At the PBEsol on r²SCAN+rVV10 geometries level, the 180° domain wall on (21-30) in wurtzite Ga0.685Sc0.315N (an IDB* with a kink every 2½ cells, whose step moves those kinks, one random arrangement of 216 sites) (remark: not checked against measurements) shows a wall energy of 230 mJ/m².

At the r²SCAN+rVV10 level, Hf replacing Ga at the 180° (10-10) DW in wurtzite-phase GaN (IDB* zigzag inversion boundary, net charge +1 on the defect, defect density on the wall 1 per 99 Å², wall moving as a whole flat front) (remark: not checked against measurements; uncorrected for its images' field, which can attract the wall) shows a barrier for the wall to step through the defect (easier direction) of 3.021 eV, a barrier for the wall to step through the defect (harder direction) of 3.053 eV, a highest overall climb for the wall to pass the defect (easier direction) of 3.521 eV and a highest overall climb for the wall to pass the defect (harder direction) of 3.563 eV.

According to DFT-r2SCAN, an O atom (bonded to 3 In and 1 Zn; 3.28 Å from the defect) at an O vacancy holding one H (charge +1; as H on metal; the missing O was bonded to 3 In; nearest metals In at 2.0 Å, In at 2.1 Å, In at 2.2 Å, In at 3.2 Å and Ga at 3.6 Å) in amorphous 3:1:1 indium-gallium-zinc oxide (remark: such values missed their lab check; a learned potential made the glass) has a quadrupole coupling C_Q of ¹⁷O of 3.50 MHz and a field-gradient asymmetry η of 0.49.

According to transition-state theory on ωB97M-V//r²SCAN+rVV10, the reaction O-H* + SiCl4 → O-SiCl3* + HCl on amorphous Al2O3 with 7.2 OH/nm² (1.11 nm² surface unit cell, gas-phase pressure of 10 Pa) (remark: not checked against measurements; one patch of a glass that a learned potential made; other bonds change too; the slab has a lower form) has a Arrhenius activation energy of desorption of the gaseous product (250 °C) of 0.34 eV and a log10 of the rate constant of desorption of the gaseous product in s⁻¹ (250 °C) of 11.8.